Hf2TiC3 (hafnium titanium carbide) (P-3m1) by DFT-PBEsol → computed energy gap 0.00 eV
MgZnO2 (magnesium zinc oxide), film, in (110) orientation,, ~8 Å thick ({100} of the parent cubic lattice) by HSE06@PBE → computed energy gap 2.98 eV
Y2TaNbO8 (yttrium tantalum niobium oxide) (P1) by PBE0@PBE → computed energy gap 5.42 eV
SrAl2S4 (strontium aluminum sulfide) (Cccm) by PBE+D3(BJ) → computed energy gap 3.89 eV
Ge2Si4Ta3 (C222), (0 0 1) slab, 13.3 Å thick by DFT-PBE → computed energy gap 0.00 eV
GaAlN2 (gallium aluminum nitride) (P3m1), (11-20) slab, 7.9 Å thick by HSE06@PBE → computed energy gap 3.29 eV
Pb3Si2C (I-4m2) by RPBE → computed energy gap 0.00 eV
PbSnS2 (lead tin sulfide) (Amm2), (0 1 0) slab, 4.1 Å thick by HSE06@PBE → computed energy gap 2.07 eV [experiment: bulk PbSnS2 (Pnma): optical gap = 1.05 eV]
GaSbSe2Te (R3m), freestanding sheet, 3-layer stack by DFT (LDA) → computed energy gap 0.00 eV
GeS2Sb2Te2 (R3m) by DFT-HSE06 → computed energy gap 0.70 eV
L12-ordered Fe3Pt by DFT-PBEsol → computed energy gap 0.00 eV
Al4ZrTiO10 (aluminum zirconium titanium oxide) (Amm2) by PBE0 → computed energy gap 5.68 eV
L12 Pd3Sn (Pm-3m) by DFT-r2SCAN → computed energy gap 0.00 eV
GeSe2 (Fdd2) by HSE06@PBE → computed energy gap 2.39 eV [experiment: GeSe2 (amorphous): optical gap = 2.2 eV (optical absorption)]
InI (indium iodide) (Cmcm), (0 0 1) slab, 4.7 Å thick by HSE06@PBE → computed energy gap 2.58 eV
NaLaHf2O6 (Imm2) by DFT-r2SCAN → computed energy gap 4.67 eV